[DFT-PBEsol] Sr2PVO6 in P4/mmm: volume per atom = 10.8 Å3/atom
[DFT-PBE] Al₂CS in R3m, #160, -3.6% (0001) biaxial strain: E_strained − E_unstrained = 37.01 meV per atom, mean in-plane stress (negative in compression) = -11.20 GPa